We ran rev-vdW-DF2 on adsorbed H₂ on Ir(111) (cyclopentadienyl precoverage 1.2 nm⁻²) (1.61 nm² cell) and found that its H–H bond length in the adsorbate is 0.76 Å.
When H2 adsorbed on Al-terminated RuAl(100) precovered with 22.3 O per nm² (1.07 nm² cell) is calculated with rev-vdW-DF2 (remark: the surface itself rearranges; may include a further rebuilding of the surface), the H–H bond length in the adsorbate is 0.75 Å.